Simulation summary

With r2SCAN+U+rVV10 shifted to the HSE06 gap, we obtain for monoclinic Rb3TlV2Cl9 (space group C2/m, no. 12) an ideal solar conversion efficiency of a 0.5 micron thick PV cell without phonon-assisted absorption of 4.0 %.